Calculated properties

When PbCdSTe (space group R3m) is calculated with LDA (remark: doubtful: it includes the strain energy of another functional's geometry), the energy of formation is -0.3 eV/atom. We ran HSE06+D3(BJ) on CH7Ga3O (space group P-1) (remark: doubtful) and found that its hole mass (harmonic mean over directions) is 0.851 m_e. When Cu3AsTe4 (space group Pmn21) (-1.5% biaxial strain in the (001) plane) is calculated with r2SCAN, the volume is 26 Å³/atom. When Hf5N4 (space group I4/m) (-3.6% biaxial strain in the (110) plane) is calculated with r2SCAN, the mean in-plane stress, positive in tension is -19.26 GPa. We ran PBEsol on Zr8Ru3Pd (space group P4/mmm) and found that its elastic constant C33 is 191.2 GPa, its elastic constant C44 is 68.63 GPa, its Poisson's ratio (Hill average) is 0.311, its longitudinal speed of sound in a polycrystal is 5.214 km/s, its transverse speed of sound in a polycrystal is 2.728 km/s and its elastic Debye temperature is 342.5 K. We ran PBEsol on orthorhombic InAl₇N₂P₆ (space group Pmm2, no. 25) (+2.4% strain along the [010] axis, no transverse cell relaxation) and found that its energy relative to the unstrained cell is 5.671 meV/atom and its uniaxial stress, positive in tension is 4.206 GPa. We ran PBEsol on Ni3Ag2Cu2 (space group C2/m) and found that its density of states within about 0.2 eV of the Fermi level is 1.037 states/eV per atom, its spin polarisation near the Fermi level is -9.96 %, its shear modulus (Hill average) is 56.39 GPa, its Young's modulus (Hill average) is 152.5 GPa, its largest spin moment on one atom is 0.051 μB and its Poisson's ratio (Hill average) is 0.352. We ran OFR2 on Be2Cd3SSe4 (space group I-4m2) (+3% biaxial strain in the (001) plane, other dimensions held) and found that its calculated band gap is 1.1 eV.